DFT results

Calculations on tetragonal Ca2 Cl2 Fe1 O2 (space group I4/mmm) with DFT (PBEsol) yield a ρ of 3.617 g/cm3, an average nearest-neighbor distance ⟨d_NN⟩ of 2.294 Å, a unit-cell parameter a of 3.880 Å, a c of 14.57 Å and an average Fe-site bond length (4 nearest neighbors) of 1.940 Å.

Calculations on Co3NiAl4 (space group R3) with DFT (PBE) yield a mean atomic volume of 12.2 Å³ per atom.

Calculations on cubic cesium rhenium chloride Cs2ReCl6 (space group Fm-3m) with SevenNet-l3i5 (machine-learned potential) yield a polycrystalline longitudinal sound velocity of 1.881 km s⁻¹, a shear sound speed (polycrystalline) of 0.950 km s⁻¹ and a Debye characteristic temperature from elastic data of 98.43 K.

With PBE+U, we obtain for EuPdCd4 (space group Cmcm) a mean atomic volume of 24.7 Å³ per atom.